Calculated properties

compound, case, method, remark, result
"CoCp(CO)2 adsorbed on fluorinated β-Ga2O3(010), with 2.9 terminal F and 8.7 bridging F per nm²", "coverage 0.73 per nm², intact", r2SCAN+rVV10, "the surface is metastable, as it has a lower form; a bond of the surface opens", surface deformation energy 1.98 eV; ΔE_def of the adsorbate 0.49 eV; E_int between the deformed adsorbate and surface -4.33 eV; nonlocal correlation contribution to the adsorption energy (dispersion) -0.63 eV
RuO₄ adsorption on diamond(100)-(2 × 1) with both dimer atoms each bearing one H, "non-dissociative adsorption, θ = 0.99 nm⁻²", r2SCAN+rVV10, "the gap nearly closes, so it's sensitive to the cell and method", surface deformation energy 0.00 eV; ΔE_def of the adsorbate 0.01 eV; E_int between the deformed adsorbate and surface -0.46 eV; nonlocal correlation contribution to the adsorption energy (dispersion) -0.23 eV; zero-point vibrational energy difference upon adsorption 0.00 eV; maximum harmonic frequency of the adsorbate 974 cm-1